Calculated properties

According to optB88-vdW//r2SCAN+rVV10, the reaction C2H5S* → C2H4 + SH* at a full inhibitor layer of diethyl disulfide (bound by Et2S2 → 2 C2H5S*; 2.8 per nm²) on bare (100) face of TiN (1.78 nm² of surface per supercell) (remark: r2SCAN+rVV10 missed its lab check on layers' densities and losses; a lower path may exist) has a ΔE‡ of 2.01 eV.

At the transition-state theory on HSE06-D3(BJ)//r2SCAN+rVV10 level, Ge2H6 adsorbed on a-HfO$_{2}$ (6.7 OH/nm²) (1.19 nm² supercell, gas pressure 10 Pa) (remark: not checked against measurements; one patch of a glass that a learned potential made) shows a base-10 logarithm of the equilibrium fractional coverage of the intact adsorbate at 250 °C, without reactions of -4.3.

According to r2SCAN+rVV10, the reaction O-H* + Ru(PhEt)(Et-chd) → O-Ru(Et-chd)(PhEt·H)* (Ru(PhEt)(Et-chd) = (1-ethyl-1,4-cyclohexadiene)(ethylbenzene)ruthenium) on OH-terminated α-cristobalite SiO$_{2}$(101) (single silanols, 4.9 OH/nm²) (1.63 nm² of surface per supercell) (remark: this method missed its lab check on barriers; a lower path may exist) has an activation energy from the adsorbed state of 1.81 eV and an energy of the transition state with respect to the separated reactants of 0.80 eV.

At the transition-state theory on r2SCAN+rVV10 level, the reaction C6H5S* + H2O → PhSH + OH* at a full inhibitor layer of benzenethiol (bound by PhSH → C6H5S* + ½ H2; 5.4 per nm²) on bare Cu(111) (1.48 nm² cell, gas at 10 Pa) (remark: this method missed its lab check on layers' densities and losses) shows a log10(k$_{rev}$/s⁻¹) at 250 °C of 11.7 and a log10 of the reactive sticking coefficient at 250 °C of -9.2.